Simulation summary

SrLa2Sn2 (P4/mbm), Sb substituting for Sn, 1 in 12 by r2SCAN+rVV10 => DOS near EF (about ±0.4 eV) 0.677 states/eV per atom
Hf2ZrCoNi2Al3 (Amm2) by GGA-PBEsol => DOS near EF (about ±0.4 eV) 0.666 states/eV per atom, highest Γ-point phonon frequency of the simulation cell 340.8 cm⁻¹, mixing enthalpy with respect to P-62m Zr₃CoNi₂Al₃ and P-62m Hf₃CoNi₂Al₃ 0.092 meV per atom